HSE06-D3//r2SCAN+rVV10 gives ZrCp(NMe2)3 adsorbed on Si(111), with one CH3 on each top Si atom (undissociated, 0.87 molecules/nm²) (remark: not checked against measurements) an adsorption energy (negative if bound) of -0.61 eV.
r2SCAN+rVV10 gives antipolar Pbca Hf<sub>0.5</sub>Zr<sub>0.5</sub>O<sub>2</sub> with a cation-site Y fraction of 6.25% and O-site vacancy fractions of 1.56% compensating plus 1.56% uncompensated (fully relaxed, single Hf<sub>15</sub>Zr<sub>15</sub>Y<sub>2</sub>O<sub>62</sub> SQS) a volume per cation of 33.55 Å3.
optB88-vdW//r2SCAN+rVV10 gives the reaction O-H* + MoO2Cl2 → O-MoO2Cl* + HCl at a full inhibitor layer of acetic acid (bound by AcOH + OH* → C2H3O2* + H2O; 3.4 per nm²) on amorphous WO<sub>3</sub> with 4.1 OH/nm² (model of the native oxide on W) (1.46 nm² of surface per supercell) (remark: not checked against measurements; an unconfirmed saddle; one patch of a glass that a learned potential made) an energy of the transition state with respect to the separated reactants of 0.54 eV, an activation energy from the adsorbed state of 1.53 eV and a ΔE‡ shift of the TS level by the inhibitor (inhibited − uninhibited, best site on each) of 0.81 eV.
r2SCAN+rVV10 predicts that Si-doped polar orthorhombic ZrO<sub>2</sub> (Pca2₁) with Si on 6.25% of cation sites ((001) film with ε<sub>xx</sub> = ε<sub>yy</sub> = -2% in the film plane, one Zr<sub>30</sub>Si<sub>2</sub>O<sub>64</sub> SQS supercell, homogeneous reversal via space group Pbcm, O atoms traversing the cation planes) has a V‡ per cation site of 32.76 Å3 and a calculated E<sub>gap</sub> (at the transition state) of 4.31 eV.